Simulation summary

At the PBE0-D3(BJ) level, the gas-phase reaction HfCl3I → HfCl3 + I (remark: not checked against measurements) shows a ΔH_diss(298 K) of the bond of 350.0 kJ/mol and an entropy change of the reaction at 298 K and 1 bar of 132 J/(mol K). According to ωB97M-V//PBE0-D3(BJ), the gas-phase reaction SiMe3(SiMe3) → SiMe3 + SiMe3 has a ΔH_diss(298 K) of the bond of 338.4 kJ/mol, a reaction Gibbs free energy at 298 K and 1 bar of 283 kJ/mol, a reaction Gibbs free energy at 500 K and 1 bar of 243 kJ/mol and a reaction Gibbs free energy at 700 K and 1 bar of 204 kJ/mol. At the ωB97M-V//PBE0-D3(BJ) level, the gas-phase reaction InH2 → InH + H (remark: not checked against measurements) shows a ΔH_diss(298 K) of the bond of 147.4 kJ/mol, a reaction Gibbs free energy at 298 K and 1 bar of 121 kJ/mol, a reaction Gibbs free energy at 500 K and 1 bar of 103 kJ/mol and a reaction Gibbs free energy at 700 K and 1 bar of 84 kJ/mol. At the ωB97M-V//PBE0-D3(BJ) level, the gas-phase reaction Te(OiPr)2 → Te(OiPr) + OiPr (remark: not checked against measurements) shows a ΔH_diss(298 K) of the bond of 239.7 kJ/mol, a reaction Gibbs free energy at 298 K and 1 bar of 181 kJ/mol, a reaction Gibbs free energy at 500 K and 1 bar of 138 kJ/mol and a reaction Gibbs free energy at 700 K and 1 bar of 97 kJ/mol. At the ωB97M(2)//PBE0-D3(BJ) level, the gas-phase reaction InF3(PH3) → InF3 + PH3 (remark: this method missed its lab check) shows a ΔH_diss(298 K) of the bond of 83.4 kJ/mol. At the PBE0-D3(BJ) level, the gas-phase reaction Co(CO)3 → Co(CO)2 + CO (remark: this method missed its lab check) shows a ΔH_diss(298 K) of the bond of 136.1 kJ/mol and an entropy change of the reaction at 298 K and 1 bar of 141 J/(mol K). According to r²SCAN-D4//PBE0-D3(BJ), the gas-phase reaction SbH2(tBu) → SbH2 + tBu has a ΔH_diss(298 K) of the bond of 176.7 kJ/mol. According to ωB97M-V//PBE0-D3(BJ), the gas-phase reaction MoO2Cl2(PMe3) → MoO2Cl2 + PMe3 (remark: this method missed its lab check) has a ΔH_diss(298 K) of the bond of 96.0 kJ/mol, a reaction Gibbs free energy at 298 K and 1 bar of 47 kJ/mol, a reaction Gibbs free energy at 500 K and 1 bar of 12 kJ/mol and a reaction Gibbs free energy at 700 K and 1 bar of -23 kJ/mol. According to PBE0-D3(BJ), the gas-phase reaction Rh(acac)3 → Rh(acac)2 + acac (acac: acetylacetonato) (remark: not checked against measurements) has a ΔH_diss(298 K) of the bond of 276.4 kJ/mol and an entropy change of the reaction at 298 K and 1 bar of 236 J/(mol K). At the CCSD(T)//PBE0-D3(BJ) level, the gas-phase reaction Zr(OMe)4(OH2) → Zr(OMe)4 + H2O (remark: not checked against measurements) shows a ΔH_diss(298 K) of the bond of 40.4 kJ/mol. According to ωB97M(2)//PBE0-D3(BJ), the gas-phase reaction ZrCl2(NH2)2 → ZrCl(NH2)2 + Cl (remark: not checked against measurements) has a ΔH_diss(298 K) of the bond of 492.7 kJ/mol. At the r²SCAN-D4//PBE0-D3(BJ) level, the gas-phase reaction In(NH2)(NMe2)2 → In(NMe2)2 + NH2 (remark: not checked against measurements) shows a ΔH_diss(298 K) of the bond of 249.0 kJ/mol. At the r²SCAN-D4//PBE0-D3(BJ) level, the gas-phase reaction In(OMe) → In + OMe (remark: not checked against measurements; spin-orbit coupling is treated only roughly) shows a ΔH_diss(298 K) of the bond of 318.1 kJ/mol. At the PBE0-D3(BJ) level, the gas-phase reaction Si(OMe)3(OSiMe3) → Si(OMe)3 + OSiMe3 (remark: not checked against measurements) shows a ΔH_diss(298 K) of the bond of 573.3 kJ/mol and an entropy change of the reaction at 298 K and 1 bar of 195 J/(mol K). According to PBE0-D3(BJ), the gas-phase reaction SnMe3(OAc) → SnMe3 + OAc (remark: not checked against measurements) has a ΔH_diss(298 K) of the bond of 382.5 kJ/mol and an entropy change of the reaction at 298 K and 1 bar of 181 J/(mol K). At the ωB97M-V//PBE0-D3(BJ) level, the gas-phase reaction LaI3 → LaI2 + I (remark: not checked against measurements) shows a ΔH_diss(298 K) of the bond of 372.8 kJ/mol, a reaction Gibbs free energy at 298 K and 1 bar of 334 kJ/mol, a reaction Gibbs free energy at 500 K and 1 bar of 306 kJ/mol and a reaction Gibbs free energy at 700 K and 1 bar of 277 kJ/mol.